DFT results

## diffusion of the interstitial H along the Σ5 (310)[001] symmetric tilt grain boundary in fluorite CoSi2
GGA-PBEsol results
remark: not checked against measurements
segregation energy relative to the same defect in bulk CoSi₂ (negative = favourable): -0.76 eV